Simulation summary

[r²SCAN+U] Fe2HfF8 [I-42m]: n(Fe 3d) per atom summed over filled states = 6.1, normalized first moment of the occupied Fe 3d projected density of states about the VBM = -3.27 eV, n(Hf 5d) per atom summed over filled states = 1.4, normalized first moment of the occupied Hf 5d projected density of states about the VBM = -6.56 eV, n(F 2p) per atom summed over filled states = 5.6, normalized first moment of the occupied F 2p projected density of states about the VBM = -5.31 eV
[r2SCAN] TaMnPt14 [P4/mmm, #123]: n(Ta 5d) per atom summed over filled states = 3.7, DOS-weighted average of E − EF over occupied Ta 5d states = -4.00 eV, n(Mn 3d) per atom summed over filled states = 5.5, DOS-weighted average of E − EF over occupied Mn 3d states = -2.90 eV, n(Pt 5d) per atom summed over filled states = 8.9, DOS-weighted average of E − EF over occupied Pt 5d states = -3.47 eV
[r2SCAN] Y2MgRu5B2 [P4/mbm, #127]: n(Y 4d) per atom summed over filled states = 2.1, DOS-weighted average of E − EF over occupied Y 4d states = -2.39 eV, n(Ru 4d) per atom summed over filled states = 7.4, DOS-weighted average of E − EF over occupied Ru 4d states = -2.01 eV, n(B 2p) per atom summed over filled states = 2.4, DOS-weighted average of E − EF over occupied B 2p states = -3.62 eV
[r2SCAN] Rb3NaZn2F8 [P-3m1]: n(Rb 4p) per atom summed over filled states = 6.0, normalized first moment of the occupied Rb 4p projected density of states about the VBM = -7.42 eV, n(Zn 3d) per atom summed over filled states = 9.9, normalized first moment of the occupied Zn 3d projected density of states about the VBM = -2.63 eV, n(F 2p) per atom summed over filled states = 5.8, normalized first moment of the occupied F 2p projected density of states about the VBM = -1.47 eV
[r2SCAN] Ba4CeRh3O12 [C2/m, #12]: n(Rh 4d) per atom summed over filled states = 7.0, DOS-weighted average of E − EF over occupied Rh 4d states = -3.65 eV, n(O 2p) per atom summed over filled states = 4.9, DOS-weighted average of E − EF over occupied O 2p states = -3.08 eV
[r2SCAN] Sr2IrPt3Sn4 [P-4m2, #115]: n(Ir 5d) per atom summed over filled states = 8.3, DOS-weighted average of E − EF over occupied Ir 5d states = -2.51 eV, n(Pt 5d) per atom summed over filled states = 9.1, DOS-weighted average of E − EF over occupied Pt 5d states = -3.56 eV, n(Sn 5s) per atom summed over filled states = 1.5, DOS-weighted average of E − EF over occupied Sn 5s states = -7.88 eV
[r2SCAN] Pd9CuGa2 [P4/mmm, #123]: n(Pd 4d) per atom summed over filled states = 9.3, DOS-weighted average of E − EF over occupied Pd 4d states = -2.74 eV, n(Cu 3d) per atom summed over filled states = 9.7, DOS-weighted average of E − EF over occupied Cu 3d states = -2.27 eV, n(Ga 4s) per atom summed over filled states = 1.2, DOS-weighted average of E − EF over occupied Ga 4s states = -6.77 eV
[r2SCAN] Y4IrGe8 [Pmm2]: n(Y 4d) per atom summed over filled states = 2.1, DOS-weighted average of E − EF over occupied Y 4d states = -2.49 eV, n(Ir 5d) per atom summed over filled states = 8.1, DOS-weighted average of E − EF over occupied Ir 5d states = -3.30 eV, n(Ge 4s) per atom summed over filled states = 1.4, DOS-weighted average of E − EF over occupied Ge 4s states = -8.44 eV